Simulation summary

Compound	Symmetry	System	Theory	Remark	Result	experiment
Al2NP	P3m1	Pb substituting for Al (3-fold site), 1 in 18	DFT-PBE	-	substitutional energy 1.85 eV	-
CuRu	P4/mmm	-	DFT-PBE	doubtful: it includes the strain energy of another functional's geometry	mixing enthalpy (reference states: Cu and Ru, both in space group Fm-3m) 331.9 meV/atom	-
HfTiCl8	P2	neutral Cl-site vacancy (V(Cl)) (site 4 of 4), 30-atom supercell	PBE+D3(BJ)	-	calculated largest energy gap near the Fermi level 2.380 eV; calculated highest occupied to lowest unoccupied eigenvalue gap 0.032 eV	-
rutile hafnium(IV) oxide	-	(110) surface, film thickness 6.8 Å	DFT (LDA)	-	electron affinity χ 3.94 eV	HfO2 (phase not stated): electron affinity = 2.5 eV